Computed values

## K2CdGeSe2S2 in Fmm2
r2SCANh results
static εr: 8.4

## arsenic oxychloride in P2₁2₁2₁, #19
r2SCAN+D4 results
mass per unit volume: 3.13 g cm⁻³
energy above the lowest-energy combination of other phases: 6 meV/atom

## CoRu₃ in P6̄m2, #187
r2SCAN results
average volume per atom: 12.9 Å³/atom

## AlCr₁₂Rh₇O₄₈ in R3, #146
r2SCAN+U results
ΔHf: -1.52 eV/atom

## zirconium monoarsenide in Fm3̄m, #225, spin-orbit: if heavy
linear response in r2SCAN results
λep: 0.91

## RhTe₃ in P2₁/c, #14
r2SCAN+rVV10 results
total magnetic moment per atom: 0.00 μ_B/atom

## La₂Ti₄O₁₁ in P6₃, #173
HSE06, on the structure from r2SCAN results
ε∞ (HSE06): 5.64

## IrBi2 in P21/c
r2SCAN results
mass per unit volume: 13.48 g cm⁻³
energy above the lowest-energy combination of other phases: -2 meV/atom
crystal binding energy relative to isolated atoms: 3.95 eV/atom
DOS at EF: 0.08 per eV per atom